We ran optB88-vdW//rev-vdW-DF2 on the reaction IrH(CO)4* → Ir(CO)4* + H* on Ir(111) precovered with 5.8 CO per nm² (1.03 nm² cell) (remark: the same calculation in rev-vdW-DF2 missed its lab check on clean surfaces' barriers; the layer rearranges into a higher form than its reference, and a lower one may exist; only an estimate, as no saddle converged) and found that its energy of the transition state relative to the gas-phase reactant is -2.12 eV. When Li_Zn-F_i in ZnGaInO4 (P2/m, no. 10) (cation-ordered structure, total magnetic moment 1 μB for q = -1 and 0 μB for q = -2) is calculated with HSE06 + one-dimensional multiphonon theory (remark: the pair isn't bound at some charges; such values missed their lab check badly, and real capture can be far faster), the direct multiphonon capture cross-section at 300 K (electron capture at charge -1) is 4.6e-17 cm², the direct multiphonon capture cross-section at 150 K (electron capture at charge -1) is 2.4e-17 cm², the direct multiphonon capture cross-section at 450 K (electron capture at charge -1) is 5.6e-17 cm², the direct multiphonon capture coefficient at 300 K (electron capture at charge -1) is 1.1e-09 cm³/s and the activation energy of the capture cross-section near 300 K (electron capture at charge -1) is 0.02 eV. We ran PBEsol on the band of the Zr-F stretch of F bonded to two Zr (mixed with the antisymmetric Zr-F stretch of F bonded to three Zr; the higher in wavenumber of 2 such; 8 modes per cell) on fluorinated monoclinic ZrO2(-111), with 18.0 F per nm² (A_cell = 1.3 nm²) (remark: not checked against measurements; less sure, as it couples to atoms that were held; rough, from few k-points) and found that its infrared intensity (per cell, summed over both in-plane directions) is 740 km/mol. When outward migration of oxygen at Cu(111) (O coverage 5.9 nm⁻² (3 per cell), least strongly bound atom, lowest-energy site at depth 2.15–4.3 Å → lowest-energy subsurface site at depth ≤ 2.15 Å, others stay on the surface) is calculated with BEEF-vdW on rescaled rev-vdW-DF2 geometries (remark: not checked against measurements; metastable, as a structure with another adatom moved lies lower; a lower minimum on the inner side makes the barrier from there higher; the saddle leads to a state with another adatom moved), the overall barrier (without zero-point energy) is 0.30 eV. We ran LAK on r²SCAN geometries on an O atom (bonded to 2 In and 2 Zn; 3.98 Å from the defect) at interstitial H (charge -1; as a hydroxyl; nearest metals Ga at 2.4 Å, In at 2.5 Å, Ga at 2.7 Å, Zn at 2.7 Å and In at 2.7 Å) in amorphous In-Ga-Zn oxide (In:Ga:Zn = 2:1:1) (remark: such values missed their lab check; a learned potential made the glass; metals trap two of the electrons, and in HSE06 such forms are almost never as stable as charge +1; includes a lasting rearrangement of the glass) and found that its quadrupole coupling C_Q of ¹⁷O is -1.75 MHz. We ran LAK on r²SCAN geometries on a Zn atom (bonded to 4 O; 3.82 Å from the defect) at an O vacancy holding two H (charge +2; as one H on metal and a hydroxyl; the missing O was bonded to 1 Ga and 3 Zn; nearest metals Zn at 1.7 Å, Zn at 2.0 Å, Zn at 2.9 Å, Ga at 3.0 Å and Zn at 3.1 Å) in Ga-Zn-O in the amorphous phase (Ga:Zn at. ratio 1:2) (remark: such values missed their lab check; a learned potential made the glass; includes a lasting rearrangement of the glass) and found that its quadrupole coupling C_Q of ⁶⁷Zn is 11.8 MHz. When a Zn atom (bonded to 4 O; 2.48 Å from the defect) at interstitial H (charge -1; as a hydroxyl; nearest metals Zn at 2.5 Å, In at 2.5 Å, Zn at 2.6 Å, In at 2.7 Å and Zn at 2.7 Å) in amorphous In-Zn oxide (In:Zn = 1:3) is calculated with r2SCAN (remark: not checked against measurements; a learned potential made the glass; it may ionize in a larger cell; metals trap two of the electrons, and in HSE06 such forms are almost never as stable as charge +1; without the cell's charged background, about 0.2 eV higher per unit of positive charge; with the core hole its sign may differ), the initial-state Zn 1s binding-energy shift (relative to its element's mean in the defect-free film) is 0.10 eV and the initial-state Zn 1s binding-energy shift (relative to the same atom without the defect) is -0.10 eV. When TS3 (WO2(OH)-OWO2OH + H3PO4, W–O cleavage path, WO3 cluster model, aq.) (4 further explicit waters, etchant at 1 mol/L, a path on which the metal first binds the new group; at this point: H transfer) is calculated with ωB97M-V/SMD//B3LYP-D4, the W-O Wiberg bond order (bond to the leaving group) is 0.23, the intrinsic atomic orbital charge on the central W is 2.06 e and the intrinsic atomic orbital charge on the leaving O is -0.83 e. When Si_2O≡Si dangling bond near the Si(001)/HfO2 interface (0.6 Å into the Si from interface 2, the lower (001) face of Si against HfO2, total charge 0, reaction: among the atoms of Si• + HF, a step that breaks Hf-F and O-Hf and forms Si-F) is calculated with r²SCAN + transition-state theory with a kT/h prefactor (remark: one path at one site in one model; a more direct path may be much lower; the reactants have a lower arrangement; not checked against measurements), the log10 of the forward rate per second (at 125 °C) is 6.2 and the log10 of the forward rate per second (at 400 °C) is 9.2. We ran r2SCAN on O-doped AlSb (F-43m, 2.7×10²⁰ cm⁻³, 1.56% of Sb sites substituted) (neutral-dopant supercell, cell held at the pristine r2SCAN+rVV10 lattice, point symmetry 3m at the site, spin-orbit coupling omitted) (remark: not checked against measurements) and found that its energy of the conduction valley at L relative to the band edge (undoped host) is 0.229 eV, its change on doping in the energy of the conduction valley at L relative to the band edge is 0.024 eV, its energy of the conduction valley at Γ relative to the band edge (undoped host) is 0.626 eV and its change on doping in the energy of the conduction valley at Γ relative to the band edge is 0.031 eV. We ran r2SCAN on F at the Σ17 (530)[001] symmetric tilt grain boundary in bcc W (most stable site, one solute atom per 0.88 nm²) and found that its shortest F-W distance from the solute is 2.20 Å, its Bader charge of the F solute is -0.81 e and its Voronoi volume of the F solute is 15.6 Å³. When Al_Hf-Sc_Hf in ferroelectric orthorhombic HfO2 (charge -1, spin 1/2, about C1 symmetry, nucleus: Hf with 7 O at 2.03 to 2.29 Å, 2.29 Å from the atom with the most spin) is calculated with PBEsol on HSE06 geometries (remark: this charge is never the stable one; the electron may be partly the host's own; the isotropic part lacks core polarization), the isotropic ¹⁷⁷Hf hyperfine coupling a is -7.37 MHz and the axial ¹⁷⁷Hf hyperfine coupling b (A∥ = a + 2b) is -0.18 MHz.